According to HSE06, Li₃IrH₄ (Cmcm) has a calculated smallest direct band-gap energy Eg,dir of 0.71 eV, a bandgap calculated with spin–orbit coupling (SOC) of 0.49 eV and a calculated Eg^dir (with SOC) of 0.56 eV.

According to r2SCAN, Ni₂AuAl (P4/mmm) has an Al NQCC (absolute value) of 2.11 MHz and a highest-frequency Al NQR line of 0.632 MHz.

At the r2SCAN level, Hf3Zr3ZnSb2 (P-62m) shows a shear modulus μ of 70.9 GPa, a modulus of elasticity of 178 GPa, a Poisson's ratio ν of 0.26, a calculated density of 9.62 g/cm3, a K of 121 GPa and an A^U of 0.16.

According to r2SCAN, Hf₆RuRh₅ (Cmmm) has an ε2 at 3 eV excluding the intraband (Drude) term of 10 and an ε2 at 5 eV excluding the intraband (Drude) term of 13.

At the r2SCAN level, SrRh₂P₂ (P3₂21) shows an electron occupation of the 4d subshell per rhodium atom of 8.4, an occupied Rh 4d band centre relative to the VBM of -3.27 eV, an electron occupation of the 3p subshell per phosphorus atom of 3.7 and an occupied P 3p band centre relative to the VBM of -4.16 eV.

According to r2SCAN, BaCa₄Co₂N₄ (P4/ncc) has a shear modulus μ of 35.0 GPa, a modulus of elasticity of 90.2 GPa, a Poisson's ratio ν of 0.29, a calculated density of 3.74 g/cm3, a K of 70.1 GPa and an A^U of 0.21.

At the r2SCAN level, Ta₂CoAl₃ (R3̄m) shows a Co–Al nearest-neighbor distance of 2.46 Å and a Ta–Al nearest-neighbor distance of 2.90 Å.

At the r²SCAN+rVV10 level, C₁₄H₈N₂O₂ (P2₁/c) shows a V/N of 10 Å³/atom.

Experimentally, BiNbO4 (phase not stated) has a band gap of 2.6 eV. At the r2SCAN level, BiNbO₄ (C2/c) shows a calculated bandgap energy of 2.8 eV.

At the r2SCAN level, Sc₆Co₂Sb (Immm) shows a Sc 3d PDOS at EF (states/eV/Sc atom) of 0.62, a Co 3d PDOS at EF (states/eV/Co atom) of 0.37, a Sb 5s PDOS at EF (states/eV/Sb atom) of 0.015 and a Sb 5p PDOS at EF (states/eV/Sb atom) of 0.068.

According to r2SCAN, AgIn₂ (Fm3̄m) has an ε2 at 3 eV excluding the intraband (Drude) term of 3.6 and an ε2 at 5 eV excluding the intraband (Drude) term of 2.4.

According to r2SCAN, Fe₃Mo₅N₈ (C2/m) has an electron occupation of the 3d subshell per iron atom of 6.4, an occupied Fe 3d band centre relative to EF of -3.38 eV, an electron occupation of the 4d subshell per molybdenum atom of 4.4, an occupied Mo 4d band centre relative to EF of -4.49 eV, an electron occupation of the 2p subshell per nitrogen atom of 4.1 and an occupied N 2p band centre relative to EF of -5.63 eV.

At the HSE06 level, C16H14Cl2Cu2N2O2 (P21/c) shows a calculated smallest direct band-gap energy Eg,dir of 2.80 eV and a bandgap calculated with spin–orbit coupling (SOC) of 2.79 eV.

According to r2SCAN, Ta2Nb2Pd (Fmmm) has a mean Bader basin volume V_Bader of Ta of 17.9 Å³, a mean Bader basin volume V_Bader of Nb of 16.4 Å³ and a mean Bader basin volume V_Bader of Pd of 18.2 Å³.

At the r2SCAN level, CaHAsO4 (P2/c) shows a mean Bader basin volume V_Bader of Ca of 12.8 Å³, a mean Bader basin volume V_Bader of H of 1.1 Å³, a mean Bader basin volume V_Bader of As of 7.2 Å³ and a mean Bader basin volume V_Bader of O of 15.4 Å³.

According to r2SCAN, Zr₄AgAuC₂ (Amm2) (remark: metallic, and in good metals electrons carry most of the heat) has a B/G of 2.47, a compressional wave velocity of 5.23 km s⁻¹, a transverse sound velocity of 2.68 km s⁻¹, an average elastic wave velocity vm of 3.00 km s⁻¹, a Debye temperature θD of 349 K and a κ_min of 0.90 W/m·K.

According to r2SCAN, Sc6Ni2Pt (Immm) has a calculated bandgap energy of 0.0 eV.

As measured, MgCO3·3H2O (P21/c) has a formation enthalpy of -1977.3 kJ/mol for MgCO3(H2O)3 (nesquehonite, 298 K). According to r²SCAN+rVV10, MgCO₃·3H₂O nesquehonite has a ΔHf of -1.5 eV atom⁻¹.

At the r²SCAN+rVV10 level, Tl₃Bi₃US₈ (R3̄m) shows an electron occupation of the 6d subshell per uranium atom of 2.3, an electron occupation of the 5f subshell per uranium atom of 2.9, an occupied U 5f band centre relative to the VBM of -0.66 eV, an electron occupation of the 3p subshell per sulfur atom of 4.6 and an occupied S 3p band centre relative to the VBM of -2.84 eV.

At the r²SCAN+rVV10 level, La2YMgTe5 (Cmc21) shows an electron occupation of the 5p subshell per tellurium atom of 4.7 and an occupied Te 5p band centre relative to EF of -3.90 eV.

At the r2SCAN level, Ti4VN4 (I4/m) shows a Ti 3d PDOS at EF (states/eV/Ti atom) of 0.50, a V 3d PDOS at EF (states/eV/V atom) of 0.73 and a N 2p PDOS at EF (states/eV/N atom) of 0.079.

According to r2SCAN, CaPt₂Al₃ (C2/m) has an ε2 at 0.5 eV excluding the intraband (Drude) term of 87, an ε2 at 0.75 eV excluding the intraband (Drude) term of 69, an ε2 at 1 eV excluding the intraband (Drude) term of 48, an ε2 at 1.25 eV excluding the intraband (Drude) term of 36, an ε2 at 1.5 eV excluding the intraband (Drude) term of 22 and an ε2 at 2 eV excluding the intraband (Drude) term of 12.

According to HSE06, plumboselite (Pb₃O₂(SeO₃)) (Cmc2₁) has a calculated smallest direct band-gap energy Eg,dir of 3.58 eV, a bandgap calculated with spin–orbit coupling (SOC) of 3.36 eV and a calculated Eg^dir (with SOC) of 3.36 eV.

At the r2SCAN level, CoAuSe₂ (R3̄m) shows a B/G of 2.64, a compressional wave velocity of 4.02 km s⁻¹, a transverse sound velocity of 2.02 km s⁻¹, an average elastic wave velocity vm of 2.26 km s⁻¹, a Debye temperature θD of 249 K and a κ_min of 0.61 W/m·K.